First-principles data

Yb2Ge2O7 in Fd-3m / r2SCAN (remark: without LO-TO splitting) / ω_max(Γ) 774 cm^-1
MgHg3Se4 in I-42m / r2SCAN+rVV10 (remark: without LO-TO splitting) / ω_max(Γ) 283 cm^-1
LaTiTaO6 in Pna2_1 / r2SCAN (remark: without LO-TO splitting) / ω_max(Γ) 853 cm^-1
pyrochlore Lu2V2O7 in Fd-3m / r2SCAN+U (remark: without LO-TO splitting) / ω_max(Γ) 766 cm^-1
Na2TiF6 in P321 / r2SCAN (remark: without LO-TO splitting) / ω_max(Γ) 634 cm^-1
SrInAlTe4 in P4/nbm / r2SCAN+rVV10 (remark: without LO-TO splitting) / ω_max(Γ) 324 cm^-1
BaTaV2O8 in P1 / r2SCAN+U (remark: without LO-TO splitting) / ω_max(Γ) 972 cm^-1
CuCd(AsO4)(OH) in Pnma / r2SCAN (remark: without LO-TO splitting) / ω_max(Γ) 3198 cm^-1